At the BEEF-vdW level, skutterudite CoSb3 shows a formation energy from the elements of -0.11 eV atom⁻¹. Experimentally, it has a formation enthalpy of -15 kcal/mol (298 K).